Computed values

We ran ωB97X-D3(BJ) on gaseous SiH2(py) (name: dihydrido(pyridine)silicon) and found that its Si–H distance (center to ligand) is 1.523 Å, its r(Si-N) is 1.971 Å, its angle subtended at Si by two H atoms is 95 ° and its bond angle ∠(H–Si–N) is 90 °. We ran ωB97X-D3(BJ) on the TS of the ligand exchange SiHCl3(g) + SiH2Cl2(g) → SiCl4(g) + SiH3Cl(g) (along the singlet reaction coordinate) and found that its bond-forming Si···H distance is 1.60 Å and its Si–H Mayer bond order (forming bond) is 0.52. We ran B3LYP-D4/C-PCM on Si(OSiH3)(SiH3)2-H dissolved in H2O (starting species, no attack yet on the dash-marked bond) and found that its length of the Si–H bond to the leaving group is 1.487 Å. When gas-phase ligand exchange between SiH3N(CH3)2 and BH3 to form SiH4 and BH2N(CH3)2 is calculated with ωB97X-D3(BJ), the d(Si–H) of the new bond in the first product is 1.48 Å, the Mayer's bond order for the new silicon-hydrogen bond in the first-listed product is 0.96, the Hirshfeld stockholder charge on the first product's silicon atom is 0.29 e, the r(B–N) for the bond formed in the second product is 1.39 Å, the Mayer bond order of the new B-N bond in the second product is 1.45 and the q(B) (Hirshfeld, second product) is 0.10 e. When the reactant-side complex on the gas-phase abstraction pathway from SiH(CH3)3 + O to Si(CH3)3 + OH (spin triplet) is calculated with ωB97X-D3(BJ), the Si–H separation for the bond that undergoes scission in the reaction is 1.51 Å, the Mayer bond order of the Si–H bond broken in the reaction is 0.88, the O–H separation for the bond created by the reaction is 2.07 Å and the Mayer bond order of the new O–H bond made by the reaction is 0.07. When the gas-phase silylation TS for SiH3N(CH3)2 + Si2H6 → CH3N(CH3)SiH2SiH3 + SiH4 (along the singlet reaction coordinate) is calculated with ωB97X-D3(BJ), the breaking Si–H bond length is 1.65 Å, the Mayer bond index of the breaking Si···H bond is 0.48, the d(Si–Si) of the breaking bond is 2.52 Å, the Si-Si Mayer bond order (breaking bond) is 0.57, the Si···Si distance (forming bond) is 2.59 Å and the Mayer bond order for the newly forming silicon–silicon bond is 0.45. We ran ωB97X-D3(BJ) on the pre-reaction complex of the gas-phase ligand exchange SiH2I2 + Al(C2H5)3 → SiHI2CH2CH3 + AlH(C2H5)2 (calculated as a singlet) and found that its Si–H separation for the bond that undergoes scission in the reaction is 1.47 Å, its Mayer bond order of the Si–H bond broken in the reaction is 0.93, its Al–C separation for the bond that undergoes scission in the reaction is 1.97 Å, its Mayer bond order of the Al–C bond broken in the reaction is 1.03, its Si–C separation for the bond created by the reaction is 3.79 Å and its Mayer bond order of the new Si–C bond made by the reaction is 0.00. We ran ωB97X-D3(BJ) on gas-phase ligand exchange between Si(OCH3)4 and AlH3 to form SiH(OCH3)3 and AlH2(CH3O) and found that its d(Si–H) of the new bond in the first product is 1.48 Å, its Mayer's bond order for the new silicon-hydrogen bond in the first-listed product is 0.97, its Hirshfeld stockholder charge on the first product's silicon atom is 0.50 e, its r(Al–O) for the bond formed in the second product is 1.69 Å, its Mayer bond order of the new Al-O bond in the second product is 1.17 and its q(Al) (Hirshfeld, second product) is 0.56 e. We ran B3LYP-D4/C-PCM on the third transition state in the aqueous cleavage of the Si-H bond of Si(OH)3-H by OH⁻ (3 further explicit waters, etchant at 1 mol/L, associative path; at this point: H transfer) and found that its length of the Si–H bond to the leaving group is 3.421 Å and its imaginary frequency magnitude is 1231 cm^-1. When the transition state of the gas-phase protolysis SiH3N(CH3)2 + HCl → SiH2ClN(CH3)2 + H2 (singlet path) is calculated with ωB97X-D3(BJ), the breaking Si–H bond length is 1.75 Å, the Mayer bond index of the breaking Si···H bond is 0.37, the breaking H–Cl bond length is 1.76 Å, the Mayer bond index of the breaking H···Cl bond is 0.26, the bond-forming Si···Cl distance is 2.56 Å and the Si–Cl Mayer bond order (forming bond) is 0.52. When the second transition state in the aqueous oxidation of the Si-H bond of Si(OH)2F-H by HO2⁻ (3 further explicit waters, etchant at 1 mol/L, multistep oxidation; at this point: H-O forms, Si-H breaks and O-O breaks) is calculated with B3LYP-D4/C-PCM, the length of the Si–H bond to the leaving group is 1.581 Å and the imaginary frequency magnitude is 685 cm^-1. We ran B3LYP-D4/C-PCM on the first transition state in the aqueous oxidation of the Si-H bond of Si(OSiH3)3-H (a cluster model of silicon's native oxide) by H2O2 with HCl (3 further explicit waters, etchant at 1 mol/L, its parts already together, multistep oxidation; at this point: Si-O forms and H transfer) and found that its length of the Si–H bond to the leaving group is 1.474 Å, its imaginary frequency magnitude is 537 cm^-1, its d(Si–O) of the forming bond is 2.015 Å and its attack angle relative to the bond to the leaving group is 77 °.